Calculated properties

r2SCAN run on TiPd₄Zn₃ (space group I4/mmm) finished: unscreened plasma energy of free electrons = 2.74 eV, least unscreened plasma energy over polarisations = 2.20 eV, lowest plasmon = 11.73 eV, sunlight absorbed by an opaque piece = 40 %, daylight through a 10 nm film = 13 %, width of hyperbolic range = 0.00 eV
r2SCAN run on Gd₂PuO₆ (space group Immm) finished: electron density of states mass = 1.3 m_e, effective density of conduction states at 300 K = 3.6e+19 per cm³, distance to the next conduction band of its spin = 0.48 eV, distance to the conduction bottom of the other spin = 1.37 eV, hole mass = 1.8 m_e, hole density of states mass = 1.8 m_e
r2SCAN with spin–orbit coupling run on Mg2B24C (space group P-4n2) finished: valence spin splitting = 0.00 meV, conduction spin splitting = 0.00 meV
HSE06 run on C13H22O3 (space group P21) finished: calculated least direct gap = 6.38 eV, calculated band gap with spin-orbit coupling = 6.36 eV